Simulation summary

With RPBE//rev-vdW-DF2, we obtain for the reaction Al(N(CH3)2)3Br* → Al(N(CH3)2)3* + Br* on Al-terminated D023-ZrAl3(110) (remark: this method puts whole depositions too far uphill) a reaction energy relative to isolated adsorbed species, without coadsorbate interactions of -0.75 eV.

Calculations on interstitial H (1.8 Å into the orthorhombic Hf0.5Zr0.5O2 from the electrode's outer plane that the polarization points towards; nearest its centre are H at 0.0 Å, Ti at 1.8 Å and Zr at 2.0 Å) in a stack of orthorhombic Hf0.5Zr0.5O2 capacitor with TiN(111) electrodes with PBEsol on r2SCAN geometries (remark: atoms' shifts narrowly missed their lab check; one small model of the interface; the stack's own moments are left out) yield a defect-induced initial-state Ti 2p core-level shift for one atom 3.4 Å from the defect center of -0.01 eV, a defect-induced initial-state N 1s core-level shift for one atom 3.5 Å from the defect center of 0.05 eV, a defect-induced initial-state N 1s core-level shift for one atom 3.6 Å from the defect center of 0.00 eV and a defect-induced initial-state Zr 3d core-level shift for one atom 3.6 Å from the defect center of 0.04 eV.

With LAK ΔSCF on r2SCAN geometries, we obtain for an O atom (neighbours Zn at 1.83 Å (which has 3 O), Zn at 1.97 Å (5 O), In at 2.04 Å (4 O); 2.59 Å from the defect) at an O vacancy (charge +2; the missing O was bonded to 1 In and 3 Zn; nearest metals Zn at 1.9 Å, Zn at 2.3 Å, Zn at 2.4 Å, In at 2.5 Å and In at 3.3 Å) in amorphous In-Zn oxide (In:Zn = 2:1) (remark: not checked against measurements; a learned potential made the glass; without the cell's charged background, about 0.2 eV higher per unit of positive charge) an O 1s XPS binding energy shift vs. the mean over O atoms in the defect-free film of 0.17 eV.

Calculations on a C atom (bonded to 3 H and C) of intact adsorbed butanal on hydroxylated (001) surface of anatase TiO2 with 4.7 terminal OH groups per nm² (at a coverage of 0.78/nm²) with r2SCAN+rVV10 (remark: the real surface's full reconstruction is left out; at best metastable, as a reacted form is lower; a bond of the surface opens) yield a carbon–hydrogen bond length of 1.09 Å, a d(C–C) of 1.52 Å and a vertical distance above the highest heavy atom of the adsorbate-free surface of 2.6 Å.

Calculations on the gas-phase dissociative ionization e⁻ + YCl2(NMe2) → YCl(NMe2)⁺ + Cl + 2 e⁻ with B2GP-PLYP-D3(BJ)//ωB97X-D3(BJ) (remark: not checked against measurements) yield a 0 K thermochemical threshold energy of 11.15 eV.

With RPBE//rev-vdW-DF2, we obtain for the reaction Ir(cyclo[CH2CHCHCHCHCH])(EtCp)* → Ir(EtCp)* + cyclo[CH2CHCHCHCHCH]* on Ir(100) (remark: this method puts whole depositions too far uphill; an adsorbate's ring lies on the surface, and has nearly left its metal) a reaction energy relative to isolated adsorbed species, without coadsorbate interactions of -1.80 eV.

With r2SCAN+rVV10, we obtain for the reaction NH2* → NH* + H* (decomposition of an adsorbed fragment; the group's H moves to a surface C atom that is bonded to its site) at two bonded surface atoms (C-NH2 and bare C) on otherwise hydrogen-terminated diamond (110) (slab area 1.07 nm² per cell) a d(H–C) of the new bond in the product of 1.09 Å.

With r2SCAN meta-GGA, we obtain for the 11 non-hydroxyl O atoms (those within 4 Å of the defect) at interstitial H (charge +1; as a hydroxyl; nearest metals In at 2.6 Å, In at 2.7 Å, In at 3.1 Å, In at 3.3 Å and In at 3.4 Å) in amorphous In2O3 (remark: not checked against measurements; a learned potential made the glass; includes a lasting rearrangement of the glass; without the cell's charged background, about 0.2 eV higher per unit of positive charge) a mean O 1s binding energy shift in the initial-state approximation, relative to the same atoms without the defect of -0.04 eV.

With DD-PBE0 on HSE06 geometries, we obtain for Fe on Ga's site next to O on N's site in wurtzite GaN (P63mc) (charge 0, spin 2, about Cs symmetry, nucleus: Ga with 4 N at 1.90 to 1.96 Å, 3.28 Å from the atom with the most spin) (remark: the isotropic part lacks core polarization) a Fermi contact term for ⁶⁹Ga of -3.79 MHz and a Ga-69 dipolar hyperfine constant A_dip (A∥ = A_iso + 2A_dip) of 0.51 MHz.

Calculations on the band of the O-H stretch of hydrogen-bonded OH bonded to Si (the highest in wavenumber of 3 such; one mode per cell) at the reacting site after the step O-H* + Si(nPr)(OMe)3 → O-Si(OMe)3* + C3H8 on Q³ α-cristobalite SiO2(101) surface (4.9 SiOH nm⁻²) (supercell cross-section 1.6 nm²) with r2SCAN+rVV10 (remark: such values missed their lab check in r2SCAN+rVV10; the product may have lower forms; rough for a hydrogen-bonded group) yield a 0→1 transition wavenumber (Morse oscillator estimate) of 3411 cm⁻¹.

Calculations on one triplet O2 molecule in a-HfAl2O5 (at one cell's bottleneck, in a ring of 3 Al, 1 Hf and 4 O atoms, centred 1.84 Å from the nearest atom of the undisturbed glass, closest contact O to O 2.11 Å) with r2SCAN on r2SCAN+rVV10 geometries (remark: not checked against measurements; a learned potential made the glass; bonds of the glass change; the search can miss sites where the gas takes an electron or reacts; for the intact gas, which may also react with the glass; the gas is partly an ion, which semilocal DFT favours; some of the gas's spin passes to the glass; another electronic state may be lower; a lower path may be missing) yield an overall permeation barrier along the optimal minimum-energy path (MEP) through the glass, referenced to the isolated gas species of 3.60 eV and a migration barrier from the lowest-energy site to the highest saddle point on the most favorable path through the glass of 2.73 eV.

Calculations on gaseous TiCp(NH2)2 (name: diamido(cyclopentadienyl)titanium) with binary-encounter-Bethe (BEB) theory on G0W0 levels//ωB97X-D3(BJ) (remark: not checked against measurements) yield a total electron impact ionisation cross-section at 8 eV of 0.115 Å², a total electron impact ionisation cross-section at 10 eV of 0.829 Å², a total electron impact ionisation cross-section at 12 eV of 2.20 Å², a total electron impact ionisation cross-section at 15 eV of 4.81 Å², a total electron impact ionisation cross-section at 20 eV of 9.54 Å² and a total electron impact ionisation cross-section at 30 eV of 16.1 Å².